β-Ta2N (0001) on top of trigonal Ta2C (0001), coincidence cell 2
functional: r2SCAN+rVV10
work of separation per unit area: 6.46 J/m2
closest atomic contact across the interface: 3.00 Å
work function difference (Ta2N minus Ta2C): -0.169 eV

F-43m CdSe(110) on P42/mnm MgF2(110)
functional: r2SCAN+rVV10
work of separation per unit area: 0.292 J/m2
closest atomic contact across the interface: 2.43 Å
interface dipole: -0.00162 eV

hexagonal TaS2 (0001) on top of pyrite-type PdSb2 (111)
functional: r2SCAN+rVV10
closest atomic contact across the interface: 2.44 Å
work function difference (TaS2 minus PdSb2): 1.66 eV

ZnTe (001)/V3Si interface
functional: r2SCAN with HSE06 band edges
remark: this method failed a lab check: a barrier's change between two contacts on one III–V crystal; this method failed a lab check: a barrier's change between two nitrides or other such compounds on Si or Ge
n-type Schottky barrier: 1.55 eV
p-type Schottky barrier: 0.409 eV

rhombohedral PdCoO2 (01-12) on top of monoclinic HfO2 (11-1)
functional: r2SCAN+rVV10
closest atomic contact across the interface: 1.86 Å
interface dipole: 0.0121 eV

HfSSe on PtSTe
functional: HSE06 with r2SCAN's spin-orbit shift
calculated band gap of PtSTe: 1.23 eV
calculated band gap of HfSSe: 1.41 eV

orthorhombic IrGe (101) on top of γ′-Cu3Al (021)
functional: r2SCAN+rVV10
work of separation per unit area: 2.87 J/m2
closest atomic contact across the interface: 2.33 Å
work function difference (IrGe minus Cu3Al): 0.348 eV

Fm-3m TiN(100) on I4/mmm XeF2(101)
functional: r2SCAN+rVV10 with HSE06 band edges
remark: this method failed a lab check: a barrier's change between two metals on one substrate
n-type Schottky barrier: 0.533 eV
p-type Schottky barrier: 3.35 eV

tetragonal Ba2ZrO4 (110)/trigonal SiO2 (10-10)
functional: r2SCAN+rVV10 with HSE06 band edges
band offset VBM(Ba2ZrO4) − VBM(SiO2): 1.10 eV
band offset CBM(Ba2ZrO4) − CBM(SiO2): -2.15 eV

cubic ScAs (100) on top of β-ThCl4 (001), coincidence cell 2
functional: r2SCAN+rVV10
closest atomic contact across the interface: 2.64 Å
interface dipole: -0.174 eV

bcc K (110) on a cubic AlP (110) substrate
functional: r2SCAN+rVV10 with HSE06 band edges
remark: this method failed a lab check: a barrier's change between two metals on one substrate
n-type Schottky barrier: 0.273 eV
p-type Schottky barrier: 1.99 eV

Cmcm Pd3S(110) on Fm-3m TiC(100)
functional: r2SCAN+rVV10
work of separation per unit area: 2.37 J/m2
closest atomic contact across the interface: 1.99 Å
work function difference (Pd3S minus TiC): 0.325 eV

tetragonal SrMoO4 (001)/cubic LaAlO3 (100)
functional: r2SCAN+rVV10 with HSE06 band edges
band offset VBM(SrMoO4) − VBM(LaAlO3): -1.90 eV
band offset CBM(SrMoO4) − CBM(LaAlO3): -1.59 eV

In0.5Al0.1875Ga0.3125P/Al0.8125Ga0.1875P0.75Sb0.25 heterostructure (substrate: GaAs(001))
functional: HSE06 + spin-orbit coupling
band offset CBM(Al0.8125Ga0.1875P0.75Sb0.25) − CBM(In0.5Al0.1875Ga0.3125P): -0.297 eV
band offset VBM(In0.5Al0.1875Ga0.3125P) − VBM(Al0.8125Ga0.1875P0.75Sb0.25): -0.336 eV
calculated band gap of In0.5Al0.1875Ga0.3125P: 2.16 eV
calculated band gap of Al0.8125Ga0.1875P0.75Sb0.25: 1.53 eV

film of Mo (110) on HfO2 (101) (tetragonal zirconia type)
functional: r2SCAN+rVV10 with HSE06 band edges
n-type Schottky barrier: 2.03 eV

Ta8Sn in R-3
functional: r2SCAN
E_f: -0.01 eV per atom

hexagonal Ta5N6 (10-12) on top of orthorhombic VB (111)
functional: r2SCAN+rVV10
work of separation per unit area: 4.08 J/m2
closest atomic contact across the interface: 1.99 Å
work function difference (Ta5N6 minus VB): -1.30 eV

hexagonal Zr (0001) on top of orthorhombic Cu3Sn (100)
functional: r2SCAN+rVV10
work of separation per unit area: 3.24 J/m2
closest atomic contact across the interface: 2.66 Å
work function difference (Zr minus Cu3Sn): -0.317 eV

cubic CoSi2 (111) on a trigonal TiS2 (0001) substrate
functional: r2SCAN+rVV10 with HSE06 band edges
remark: this method failed a lab check: a barrier's change between two metals on one substrate
n-type Schottky barrier: 0.236 eV
p-type Schottky barrier: 0.379 eV

film of CuPd (110) on trigonal boria-structured B2O3 (01−11)
functional: r2SCAN+rVV10
interfacial spacing d: 2.06 Å

rhombohedral MoB2 (10-11) on top of trigonal Te (10-10)
functional: r2SCAN+rVV10
remark: this method failed a lab check: work of separation
work of separation per unit area: 2.41 J/m2

half-Heusler TaRuSb (110)/tetragonal CuGaS2 (110)
functional: r2SCAN+rVV10 with HSE06 band edges
band offset VBM(TaRuSb) − VBM(CuGaS2): 0.426 eV
band offset CBM(TaRuSb) − CBM(CuGaS2): -0.511 eV

film of In (101) on ζ-Fe2N-structured V2C (110)
functional: r2SCAN+rVV10
interface separation energy: 2.72 J/m2
effective work of adhesion min(W_sep, 2γ_metal): 1.03 J/m2
Young's contact angle: 0 °
interfacial spacing d: 1.59 Å

bcc Na (110) on top of cubic InP (110)
functional: r2SCAN+rVV10
remark: this method failed a lab check: work of separation
work of separation per unit area: 1.13 J/m2